Task: estimate the PBEsol result for the (11-20) surface of LaNi2Si [R-3m] (8.0 Å film).
Answer: density of states within about 0.2 eV of the Fermi energy 0.815 states/eV per atom

Q: What does PBEsol give for Sn2CuAu(10-10) [#164] (film thickness 14.7 Å) (remark: doubtful)?
A: The density of states within about 0.2 eV of the Fermi energy is 0.389 states/eV per atom.

Q: What does PBEsol give for rock-salt HfN [#225]?
A: The density of states within about 0.2 eV of the Fermi energy is 0.309 states/eV per atom and the average vF is 10.82 10⁵ m/s.

Task: estimate the PBEsol result for Ti2ZrCN2 [I4/mmm].
Answer: density of states within about 0.2 eV of the Fermi energy 0.380 states/eV per atom, VRH shear modulus G 187.0 GPa, E_Hill 454.4 GPa, elastic constant C11 482.8 GPa, elastic constant C12 164.4 GPa and elastic constant C13 118.6 GPa

Task: estimate the PBE result for the (11-20) surface of WMoN2 [P3m1] (8.7 Å film).
Answer: density of states within about 0.2 eV of the Fermi energy 0.544 states/eV per atom

Q: What does PBE give for a (110) slab of AlRu (thickness ~12 Å, Mg replacing the outermost Al atoms)?
A: The density of states within about 0.2 eV of the Fermi energy is 1.044 states/eV per atom.

Q: What does PBEsol+D3(BJ) give for Cu3Li(100) [#139] (film thickness 5.5 Å) (remark: doubtful)?
A: The density of states within about 0.2 eV of the Fermi energy is 0.330 states/eV per atom.

Q: What does LDA give for the (11-20) surface of AlB2-type HfB2 [P6/mmm] (4.7 Å film)?
A: The density of states within about 0.2 eV of the Fermi energy is 0.390 states/eV per atom.

Task: estimate the r²SCAN result for In2RuLi(110) [#225] (film thickness 4.5 Å).
Answer: density of states within about 0.2 eV of the Fermi energy 0.584 states/eV per atom

Task: estimate the PBE result for TlLiGe(10-10) [#186] (film thickness 7.8 Å).
Answer: density of states within about 0.2 eV of the Fermi energy 0.312 states/eV per atom

Task: estimate the PBEsol result for Nb2CN [#187].
Answer: density of states within about 0.2 eV of the Fermi energy 0.501 states/eV per atom and average vF 3.667 10⁵ m/s

Task: estimate the r²SCAN result for ordered Zr0.5Ti0.5N [#166].
Answer: density of states within about 0.2 eV of the Fermi energy 0.393 states/eV per atom and average vF 6.804 10⁵ m/s

Q: What does PBE give for PtIrO4 [#65]?
A: The density of states within about 0.2 eV of the Fermi energy is 0.696 states/eV per atom.

Task: estimate the rev-vdW-DF2 result for a nanosheet of HfSeTe [#156] (1-layer slab).
Answer: density of states within about 0.2 eV of the Fermi energy 0.255 states/eV per atom

Q: What does PBE give for ordered TiGa0.5Al0.5(110) [#47] (film thickness 9.2 Å)?
A: The density of states within about 0.2 eV of the Fermi energy is 1.103 states/eV per atom.

Task: estimate the PBEsol result for Al5Mo(10-10) [#182] (film thickness 12.7 Å).
Answer: density of states within about 0.2 eV of the Fermi energy 0.342 states/eV per atom

Task: estimate the PBEsol result for TiZrHfN3 [#44].
Answer: density of states within about 0.2 eV of the Fermi energy 0.379 states/eV per atom

Task: estimate the PBEsol result for the (110) surface of TaNb3 [Fm-3m] (4.6 Å film).
Answer: density of states within about 0.2 eV of the Fermi energy 1.303 states/eV per atom

Q: What does r²SCAN give for the (11-20) surface of Ti2AlN [P63/mmc] (4.5 Å film)?
A: The density of states within about 0.2 eV of the Fermi energy is 0.495 states/eV per atom.

Task: estimate the PBE result for hexagonal close-packed Ru(10-10) (film thickness 18.6 Å).
Answer: density of states within about 0.2 eV of the Fermi energy 1.052 states/eV per atom

Task: estimate the PBEsol result for SnAgNi2(110) [#225] (film thickness 4.3 Å).
Answer: density of states within about 0.2 eV of the Fermi energy 0.527 states/eV per atom

Task: estimate the PBE result for CuBa2O3(001) [#71] (film thickness 19.4 Å) (remark: doubtful).
Answer: density of states within about 0.2 eV of the Fermi energy 0.122 states/eV per atom

Q: What does PBE give for the (010) surface of PdSe2 [Pa-3] (12.5 Å film)?
A: The density of states within about 0.2 eV of the Fermi energy is 0.471 states/eV per atom.

Q: What does revPBE give for L11 CuNi(10-10) (film thickness 6.4 Å)?
A: The density of states within about 0.2 eV of the Fermi energy is 1.224 states/eV per atom.

Q: What does r²SCAN give for rock-salt ScS(110) (film thickness 3.6 Å)?
A: The density of states within about 0.2 eV of the Fermi energy is 0.917 states/eV per atom.

Q: What does PW91 give for the (100) surface of SbVTe4 [Pmn21] (7.2 Å film)?
A: The density of states within about 0.2 eV of the Fermi energy is 0.599 states/eV per atom.

Task: estimate the rev-vdW-DF2 result for a sheet of PdPtSTe [R3m] (4 layers).
Answer: density of states within about 0.2 eV of the Fermi energy 0.573 states/eV per atom

Q: What does r2SCAN+rVV10+SOC give for GaInNSb [#8] (remark: doubtful)?
A: The density of states within about 0.2 eV of the Fermi energy is 0.234 states/eV per atom.

Task: estimate the revPBE result for a (111) slab of FeNi3 (film thickness ~8 Å).
Answer: density of states within about 0.2 eV of the Fermi energy 0.799 states/eV per atom and largest atomic spin magnetic moment 2.934 μB

Q: What does LDA+SOC give for rock-salt ZrN?
A: The density of states within about 0.2 eV of the Fermi energy is 0.338 states/eV per atom and the average vF is 10.02 10⁵ m/s.

Task: estimate the r²SCAN result for fluorite-type CoSi2(111) (film thickness 18.4 Å).
Answer: density of states within about 0.2 eV of the Fermi energy 0.452 states/eV per atom

Q: What does PBEsol give for the (10-10) surface of NiAs-type VP [P63/mmc] (8.0 Å film)?
A: The density of states within about 0.2 eV of the Fermi energy is 0.894 states/eV per atom.